Calculated properties

Compound, Space group, Theory, Remark, Alloy formation enthalpy from the P-1 parent compounds Cs2H2SSe and K2H2SSe [meV per atom]
Cs1 H4 K3 S2 Se2, P1, PBE0, doubtful: it includes the strain energy of another functional's geometry, 13.38